Calculated properties

We ran r2SCAN+rVV10 on H2O adsorbed on a full inhibitor layer of aniline (bound by aniline → C6H6N* + ½ H2; 4.5 per nm²) on bare TiN(100) (1.78 nm² cell) (remark: this method missed its lab check on layers' densities and losses) and found that its molecular adsorption energy (negative if bound) is -1.31 eV.
When MoCl5 adsorbed on a full inhibitor layer of tris(dimethylamino)(methyl)silane (bound by SiMe(NMe2)3 + H* → SiC5H15N2* + C2H7N; 1.4 per nm²) on amorphous SiO2 with 4.1 OH per nm² (1.45 nm² cell) is calculated with rev-vdW-DF2//r2SCAN+rVV10 (remark: not checked against measurements; one patch of a glass that a learned potential made; the adsorbed precursor is ionized, so this holds only at about one per cell; the slab has a lower form), the molecular adsorption energy (negative if bound) is -0.71 eV.